First-principles data

Q: What does rev-vdW-DF2 give for atomic oxygen on the bare Ru(0001) surface (coverage of 0.99 nm⁻²)?
A: The d_min(O_ads-Ru_surf) is 1.99 angstrom.